hydroxylated (0001) surface of wurtzite ZnO with 5.6 bridging OH groups per nm², surface Zn atom (bonded to 5 O; 1.2 Å below the adsorbate-free surface's top heavy atom; one of 2 alike) beside the adsorbed product of the step OH* + EtSH → SEt* + H2O, coverage 0.92 per nm² by r²SCAN ΔSCF on r²SCAN+rVV10 geometries (remark: its lab check passed, but had no case like this; the slab has an unscreened polarization field; the product may have lower forms) -> relaxation contribution to the Zn 2p3/2 chemical shift with respect to the substrate peak 0.34 eV